Simulation summary

| crystal | space group | method | remark | result |
|---|---|---|---|---|
| MnGe$_3$Br$_8$ | R$\bar{3}$m | r²SCAN+SOC | - | magnetocrystalline anisotropy constant 0.0043 MJ/m³; magnetocrystalline energy 0.0093 meV per magnetic atom |
| Cs4RhO5 | I4 | r2SCAN meta-GGA | - | electron occupation of the 5p subshell per cesium atom 5.9; DOS-weighted average of E − E$_{VBM}$ over occupied Cs 5p states -8.06 eV; electron occupation of the 4d subshell per rhodium atom 6.5; DOS-weighted average of E − E$_{VBM}$ over occupied Rh 4d states -4.56 eV; electron occupation of the 2p subshell per oxygen atom 5.0; DOS-weighted average of E − E$_{VBM}$ over occupied O 2p states -1.98 eV |
| TiTcPtAl | F-43m | r2SCAN meta-GGA | - | computed direct band gap with SOC 0.25 eV |
| YCr(PO4)2 | P-3m1 | r²SCAN+U | - | mean Bader atomic volume of yttrium 12.9 Å3; mean Bader atomic volume of chromium 7.7 Å3; mean Bader atomic volume of phosphorus 2.6 Å3; mean Bader atomic volume of oxygen 14.4 Å3 |
| SrCaNi | P21/m | r²SCAN+rVV10 | metallic, and in good metals electrons carry most of the heat | B/G 2.20; longitudinal wave velocity 3.17 km/s; sound velocity v$_T$ (shear mode) 1.69 km/s; mean sound velocity v$_m$ 1.89 km/s; Debye temperature 177 K; minimum phonon thermal conductivity 0.36 W m-1 K-1 |
| Zn$_2$Na$_2$KF$_7$ | I4/mmm | r2SCAN meta-GGA | - | ⟨q$_{Bader}$⟩(K) 0.90 e; ⟨q$_{Bader}$⟩(Na) 0.92 e; ⟨q$_{Bader}$⟩(Zn) 1.51 e; ⟨q$_{Bader}$⟩(F) -0.82 e |
| BiSnSr | Cm | r²SCAN+rVV10 | - | electron occupation of the 5s subshell per tin atom 1.6; occupied Sn 5s band center relative to the Fermi level -7.23 eV; electron occupation of the 5p subshell per tin atom 3.0; occupied Sn 5p band center relative to the Fermi level -2.52 eV; electron occupation of the 6s subshell per bismuth atom 1.9; occupied Bi 6s band center relative to the Fermi level -10.85 eV |
| MoTl$_2$Br$_4$Cl$_2$ | C2/m | r²SCAN+U+rVV10 | - | formation energy from the elements -0.96 eV/atom |